Simulation summary

formula  theory  shortest O–Mo bond length between adsorbate and surface [Å]  shortest C–Mo bond length between adsorbate and surface [Å]  d_max(C-C) within the adsorbate [Å]  C–O bond length in the adsorbate [Å]
cyclo[C(CH2CH3)(O)CCHCHCHCH] adsorbed on Mo(321)  rev-vdW-DF2  2.09  2.29  1.54  1.46